Calculated properties

crystal & space group & case & functional & magnetic moment [μ_B/atom] \\
\hline
InO$_{3}$V & R3c & -3.6% uniaxial deformation along [0001], cell otherwise fixed & LAK & 0.40 \\